Computed values

- Nb substituting for Mo adjacent to V_S in free-standing monolayer 2H-MoS2: hybrid DFT (HSE06) (remark: such sites, shapes and spins missed their lab check) nearest-neighbor Nb–S distance in charge state +1 2.38 angstrom, q_Bader(Nb), charge state +1 1.62 e, spin magnetic moment per supercell, charge state 0 1 Bohr magnetons, nearest-neighbor Nb–S distance in charge state 0 2.40 angstrom, q_Bader(Nb), charge state 0 1.61 e, spin magnetic moment per supercell, charge state -1 0.0 Bohr magnetons
- Nb_W in free-standing monolayer Janus 2H-WSSe: hybrid DFT (HSE06) (remark: such sites, shapes and spins missed their lab check) nearest-neighbor Nb–S distance in charge state -1 2.45 angstrom, q_Bader(Nb), charge state -1 1.58 e